B1 zinc sulphide; PBE+D3(BJ); energy relative to zinc blende: 248.7 meV per atom
wurtzite ZnSe [P63mc]; PET-OMat-S (machine-learned potential); energy relative to zinc blende: 2.05 meV per atom
6H-SiC [P63mc], started as P63mc; LDA (VWN) (remark: doubtful: it includes the strain energy of another functional's geometry); energy relative to zinc blende: -1.04 meV per atom
wurtzite boron phosphide [P6₃mc, hexagonal]; PBE (remark: doubtful: it includes the strain energy of another functional's geometry); energy relative to zinc blende: 12.08 meV per atom
CdSe [Fm-3m]; WC (remark: doubtful: it includes the strain energy of another functional's geometry); energy relative to zinc blende: 85.85 meV per atom
boron nitride (BN) [Fmm2, orthorhombic]; rVV10; energy relative to zinc blende: -86.58 meV per atom
mercury sulfide (HgS) [P3₁21, trigonal]; revPBE (remark: doubtful: it includes the strain energy of another functional's geometry); energy relative to zinc blende: 210.2 meV per atom